{"compound": "HfPd8", "space_group": "I4/mmm, no. 139", "method": "PBEsol", "volume per atom [A^3/atom]": 15.0}
{"compound": "In2Al4As5Sb", "space_group": "P3m1, no. 156", "method": "r2SCAN", "E_f [eV per atom]": -0.46}
{"compound": "ScAl3S4F4", "space_group": "P3m1, no. 156", "system": "lattice parameters set to Al3GaS4F4 values", "method": "HSE06+D3", "nearest-neighbor distance averaged over all atoms [Å]": 1.883}
{"compound": "Pt6ZnSb", "space_group": "P4/mmm, no. 123", "system": "biaxially strained by -1.2% in the (001) plane", "method": "PBEsol", "volume per atom [A^3/atom]": 15.3}
{"compound": "Sc3Cu4Si4", "space_group": "Immm, no. 71", "method": "PBEsol", "theoretical electronic band gap [eV]": 0.00}
{"compound": "In2Se", "space_group": "Fmm2, no. 42", "method": "PBEsol", "a-axis lattice constant [Å]": 4.349, "unit-cell edge length b [Å]": 11.68, "lattice constant c [Å]": 6.271, "mass density [g/cc]": 6.439, "nearest-neighbor distance averaged over all atoms [Å]": 2.874, "shortest In nearest-neighbour distance [Å]": 2.874, "measured": "In2Se (phase not stated): density 6.17 g/cm³"}
{"compound": "Co5Al", "space_group": "P4/mmm", "method": "LDA", "magnetic moment per atom [μB/atom]": 1.14}
{"compound": "ZnAl2O4 spinel", "system": "[110] axis strained by +1%, remaining dimensions unchanged", "method": "HSE06", "nearest-neighbor distance averaged over all atoms [Å]": 1.921, "shortest O nearest-neighbour distance [Å]": 1.914, "longest O bond length in the first coordination shell [Å]": 1.964}